{"formula": "tetragonal SnRhNiMn", "sg": "I-4m2, tetragonal", "xc": "r²SCAN", "permittivity at 633 nm (ε1)": 1.8, "permittivity at 633 nm (ε2)": 14}